1. Hf2CoAs (P21/m): a learned potential, harmonic, on a structure that the potential relaxed and DFT didn't MLIP-predicted lowest ω$_{opt}$(Γ) (< 0 if imaginary) 89 1/cm, MLIP highest zone-center phonon frequency without the non-analytical correction 257 1/cm, phonon ω$_{min}$ over cell-doubling q (ML potential, < 0 if imaginary) 51 1/cm, MLIP minimum phonon frequency ω$_{min}$ (negative if imaginary, otherwise 0) 0 1/cm, maximum phonon frequency (machine-learning potential) 274 1/cm, MLIP-predicted mean phonon wavenumber 156 1/cm
2. Ca2Ni3O8 (C2/m): r2SCAN+U+rVV10 compression modulus 151 GPa